According to PET-OMAD-S+D3(BJ) (machine-learned potential), ordered MoS₁.₂₅Se₀.₇₅ (Pm, monoclinic) (under biaxial strain of -0.8% in the (001) plane) has an energy relative to the unstrained cell of 1.880 meV/atom and a mean in-plane stress, positive in tension of -2.213 GPa.